Computed values

Ga–As bond cleavage in Ga(OH)2(H2O)-AsH2 (a cluster model of GaAs) by HBr in aqueous solution, 3 further explicit waters, etchant at 1 mol/L, its parts already together, a path on which the metal first binds the new group / LC-ωPBE-D3(BJ)/SMD//B3LYP-D4 (remark: this method missed its lab check; in ωB97M-V/SMD it lies below a neighboring minimum, so is no barrier from that side; includes the metal's uptake of water; the metal may hold too few waters) / Gibbs energy of the third transition state relative to the separated reactants (Ga-As breaks, 25 °C) -16.1 kJ/mol
the aqueous cleavage of the Si-N bond of Si(NHSiH3)(NH2)2-NHSiH3 (a cluster model of silicon nitride) by HF with H3O⁺, 3 further explicit waters, etchant at 1 mol/L, its parts already together, associative path / PBE0-D3(BJ)/SMD//B3LYP-D4 (remark: this method missed its lab check; in ωB97M-V/SMD it lies below a neighboring minimum, so is no barrier from that side) / Gibbs energy of the third transition state relative to the separated reactants (H transfer, 25 °C) -61.9 kJ/mol
the aqueous cleavage of the Ga-O bond of Ga(OH)2(H2O)-OIn(OH)2(H2O) (a cluster model of an oxide of In, Ga, Zn or Sn, such as IGZO or ITO) by HF2⁻, 3 further explicit waters, etchant at 1 mol/L, a path on which the metal first binds the new group / ωB97M-V/C-PCM//B3LYP-D4 (remark: this method missed its lab check; no saddle was found, so a constrained structure stands in for it; includes the metal's uptake of water; the metal may hold too few waters; forms with a further bridge, which can be much lower, were left out) / Gibbs energy of the third transition state relative to the separated reactants (Ga-O breaks, 25 °C) -59.0 kJ/mol
the aqueous cleavage of the Si-N bond of Si(NH2)3-NHSi(OH)3 (a cluster model of silicon nitride) by H3PO4, 3 further explicit waters, etchant at 1 mol/L, associative path / PBE0-D3(BJ)/SMD//B3LYP-D4 (remark: this method missed its lab check; in ωB97M-V/SMD it lies below a neighboring minimum, so is no barrier from that side) / Gibbs energy of the third transition state relative to the separated reactants (H transfer, 25 °C) -58.8 kJ/mol
the aqueous cleavage of the Si-O bond of SiF-O at a corner of the cage Si4O6, whose other corners bear H (a cluster model of SiO2) by H3PO4, 3 further explicit waters, etchant at 1 mol/L, associative path / r2SCAN-D4/SMD//B3LYP-D4 (remark: this method missed its lab check; in ωB97M-V/SMD it lies below a neighboring minimum, so is no barrier from that side) / Gibbs energy of the third transition state relative to the separated reactants (H transfer, 25 °C) 10.7 kJ/mol
aqueous-phase reaction of H2O with GeH(GeH3)F-GeH3 (Ge cluster model) that breaks the Ge-Ge bond, 3 further explicit waters, in pure water, associative path / ωB97M-V/C-PCM//B3LYP-D4 (remark: this method missed its lab check; in ωB97M-V/SMD it lies below a neighboring minimum, so is no barrier from that side) / Gibbs energy of the third transition state relative to the separated reactants (H transfer, 25 °C) 146.6 kJ/mol
aqueous hydrolysis of the Si-N bond of Si(NHSiH3)3-NH2 (Si3N4 cluster model) assisted by ethylenediamine (EDA), 3 further explicit waters, etchant at 1 mol/L, associative path / PBE0-D3(BJ)/SMD//B3LYP-D4 (remark: this method missed its lab check; in ωB97M-V/SMD it lies below a neighboring minimum, so is no barrier from that side) / Gibbs energy of the third transition state relative to the separated reactants (Si-N breaks, 25 °C) 18.7 kJ/mol
SiO2 etching by aqueous HF2⁻ plus NH4⁺ (cluster SiF3-OSi(OH)3, Si-O bond broken), 3 further explicit waters, etchant at 1 mol/L, its parts already together, associative path / PBE0-D3(BJ)/SMD//B3LYP-D4 (remark: this method missed its lab check; in ωB97M-V/SMD it lies below a neighboring minimum, so is no barrier from that side) / Gibbs energy of the third transition state relative to the separated reactants (H transfer, 25 °C) -23.9 kJ/mol
rupture of the Si–N linkage of Si(NH2)2F–NH2 (a molecular model of silicon nitride) on reaction with the F⁻ ion in water, 3 further explicit waters, etchant at 1 mol/L, associative path / ωB97M-V/SMD//B3LYP-D4 (remark: this method missed its lab check) / Gibbs energy of the third transition state relative to the separated reactants (Si-F forms, 25 °C) 72.6 kJ/mol / Gibbs energy of the fourth intermediate relative to the separated reactants (adduct, 25 °C) 35.2 kJ/mol / Gibbs energy of the fourth transition state relative to the separated reactants (Si-N breaks, 25 °C) 39.9 kJ/mol / Gibbs energy of the product complex relative to the separated reactants (25 °C) -26.7 kJ/mol
F⁻-induced Ge–N scission under aqueous conditions in the Ge(OH)3-NHGe(OH)3 cluster model of an oxidized germanium nitride surface, 3 further explicit waters, etchant at 1 mol/L, associative path / ωB97M-V/SMD//B3LYP-D4 (remark: this method missed its lab check; in ωB97M-V/SMD it lies below a neighboring minimum, so is no barrier from that side) / Gibbs energy of the third transition state relative to the separated reactants (H transfer, 25 °C) 26.6 kJ/mol
the aqueous cleavage of the Ge-O bond of GeF3-OSiH3 (a cluster model of SiGe's oxide) by HF2⁻, 3 further explicit waters, etchant at 1 mol/L, associative path / r2SCAN-D4/SMD//B3LYP-D4 (remark: this method missed its lab check; in ωB97M-V/SMD it lies below a neighboring minimum, so is no barrier from that side) / Gibbs energy of the third transition state relative to the separated reactants (H transfer, 25 °C) -103.1 kJ/mol
Si-Si cleavage reaction between F⁻(aq) and the SiH2(OH)-SiH2OH cluster model of silicon, 3 further explicit waters, etchant at 1 mol/L, associative path / ωB97M-V/C-PCM//B3LYP-D4 (remark: this method missed its lab check; in ωB97M-V/SMD it lies below a neighboring minimum, so is no barrier from that side) / Gibbs energy of the third transition state relative to the separated reactants (H transfer, 25 °C) 42.2 kJ/mol
OH⁻-mediated Si–N bond scission in the SiCN model cluster Si(NH2)3-NHSi(CH3)3 in water, 3 further explicit waters, etchant at 1 mol/L, associative path / LC-ωPBE-D3(BJ)/SMD//B3LYP-D4 (remark: this method missed its lab check; in ωB97M-V/SMD it lies below a neighboring minimum, so is no barrier from that side) / Gibbs energy of the third transition state relative to the separated reactants (Si-N breaks, 25 °C) 53.6 kJ/mol
oxidative attack of H2O2 on the Ge–Si bond of the Ge(OH)2F–SiH3 cluster model of SiGe in water, 3 further explicit waters, etchant at 1 mol/L, multistep oxidation / PBE0-D3(BJ)/SMD//B3LYP-D4 (remark: this method missed its lab check; in ωB97M-V/SMD it lies below a neighboring minimum, so is no barrier from that side) / Gibbs energy of the third transition state relative to the separated reactants (H transfer, 25 °C) -16.0 kJ/mol
the aqueous cleavage of the Si-O bond of SiH(OH)2-OSiH3 (a cluster model of hydrogen silsesquioxane) by HF with H3O⁺, 3 further explicit waters, etchant at 1 mol/L, its parts already together, associative path / r2SCAN-D4/SMD//B3LYP-D4 (remark: this method missed its lab check; in ωB97M-V/SMD it lies below a neighboring minimum, so is no barrier from that side) / Gibbs energy of the third transition state relative to the separated reactants (Si-O breaks, 25 °C) 36.1 kJ/mol
H3PO4-facilitated water attack on cluster-modeled SiO2 (Si(OSiH3)(OH)F-OSiH3) with Si-O bond rupture in an aqueous medium, 3 further explicit waters, etchant at 1 mol/L, associative path / ωB97M-V/SMD//B3LYP-D4 (remark: this method missed its lab check; in ωB97M-V/SMD it lies below a neighboring minimum, so is no barrier from that side) / Gibbs energy of the third transition state relative to the separated reactants (H transfer, 25 °C) 55.8 kJ/mol / Gibbs energy of the fourth transition state relative to the separated reactants (Si-O breaks, 25 °C) 54.6 kJ/mol